First-principles data

According to HSE06+D3, ruthenium tetroxide (C2/c) has a calculated Eg (direct) of 3.927 eV.
According to r2SCANh, Li3NbS2Se2 (Cmm2) (+0.8% biaxial strain in the (100) plane) has a calculated Eg (direct) of 3.735 eV.
At the hybrid DFT (HSE06) level, ordered Cs0.5Rb1.5ZnSn (Pm) shows a calculated Eg (direct) of 0.947 eV.
At the evGW0@PBEsol level, Ba4Zn2PNAs2 (Pm) (-1.5% biaxial strain in the (001) plane) shows a calculated Eg (direct) of 1.064 eV.
Experiment gives unstrained TiO2 (rutile, P42/mnm) a smallest direct gap of 3.2 eV. At the HSEsol level, titanium dioxide (P42/mnm) (on the lattice of SnO2) shows a calculated Eg (direct) of 2.883 eV.
According to SOGGA11-X, CsNaOsO4 (I-4) has a calculated Eg (direct) of 4.444 eV.
At the hybrid DFT (HSE06) level, La3CuSnSe7 (P63) (+2% biaxial strain in the (0001) plane, other dimensions held) shows a calculated Eg (direct) of 2.407 eV.
At the r2SCAN0 level, BaCuBiS3 (P21/m) shows a calculated Eg (direct) of 2.808 eV.
According to DD-RSH-CAM, BaSb2Nb2O9 (I4/mmm) has a calculated Eg (direct) of 3.834 eV and a median of the optical transition energies of 7.927 eV.
At the HSE12s level, ordered Ba3Si0.5Ge0.5O (I-42m) shows a calculated Eg (direct) of 0.266 eV.
According to PBEsol+D3(BJ), TlOBr (Pmmn) has a calculated Eg (direct) of 0.780 eV.
In experiments on unstrained LiNbO3 (R3c), the smallest direct gap is 3.8 eV (single crystal, optical absorption). According to DFT (PBEsol), ilmenite-type lithium niobate (R-3) (+2.25% uniaxial strain along [1-100], other dimensions held) has a calculated Eg (direct) of 3.892 eV.